Simulation summary

CoFeNi (space group P3m1); SCAN (remark: doubtful: it includes the strain energy of another functional's geometry); formation enthalpy 0.00 eV atom⁻¹
ordered MgGe0.5Si0.5N2 (space group Pc), -1.5% uniaxial strain along [001]; SevenNet-l3i5 (machine-learned potential); elastic strain energy 1.723 meV atom⁻¹; stress along the uniaxial loading direction (positive for tension) -3.181 GPa
BCoFe (space group Ima2), -3% biaxial strain in the (001) plane; PBE; magnetic moment 0.99 μB/atom
Ge3Si3N8 (space group Imm2); HSE06; calculated direct band gap 3.334 eV
Co6HfSi6Zr2 (space group C2/m), +0.75% uniaxial strain along [100]; LDA; cell volume per atom 12.9 Å^3/atom
La2NiSnO6 (space group P4/mmm); LDA (remark: doubtful); maximum local spin moment 0.518 Bohr magnetons
Si3C2Sn (space group P3m1); r²SCAN+rVV10 (remark: doubtful: the k-mesh, or the interpolation on it, may be too coarse); DOS near EF (about ±0.2 eV) 0.305 states/eV per atom
AlAs2Ga2N (space group Pm); PBE; lowest Γ-point phonon frequency excluding acoustic modes (imaginary reported as negative) 60.75 1/cm
ordered Sn0.25Ge0.25Si0.5O2 (space group Pmmm); PBE; longest Si bond length in the first coordination shell 1.970 angstrom
NbSe2Te2W (space group P3m1), -1% biaxial strain in the (0001) plane; LDA; DOS near EF (about ±0.2 eV) 0.644 states/eV per atom; elastic strain energy 3.011 meV atom⁻¹; average in-plane stress (tensile positive) -1.939 GPa
strontium hafnium oxide (SrHfO3) (space group P4/mbm); r²SCAN; formation enthalpy -3.74 eV atom⁻¹; vs expt.: SrHfO3 (monoclinic): formation enthalpy = -1783.6 kJ/mol (298 K)
Al2GaIn3N6 (space group P3m1), +2.4% biaxial strain in the (11-20) plane; PET-OMat-S (machine-learned potential); elastic strain energy 13.95 meV atom⁻¹; average in-plane stress (tensile positive) 6.807 GPa
ordered AlSe0.5S0.5 (space group P-6m2), +2.4% biaxial strain in the (0001) plane, other dimensions held; revPBE+D3(BJ); calculated direct band gap 1.905 eV
CdHgSeTe (space group P3m1); PBEsol; isotropic shear modulus μ (Hill approximation) 13.45 GPa; Young's modulus E in the Hill approximation 36.71 GPa; elastic stiffness c11 63.75 GPa; elastic stiffness c12 38.45 GPa; elastic stiffness c13 31.79 GPa; elastic stiffness c33 77.00 GPa
NbRe (space group Pm-3m), at 4 GPa; LAK; DOS near EF (about ±0.2 eV) 0.222 states/eV per atom; ⟨vF⟩ 7.905 10⁵ m/s
CuNaNb2O6 (space group R3); PBEsol; density 5.401 g/cm3; average nearest-neighbor distance 1.959 angstrom; lattice parameter a 5.307 angstrom; length of lattice vector c 13.93 angstrom; Cu-site bond length averaged over the 6 nearest neighbours 2.393 angstrom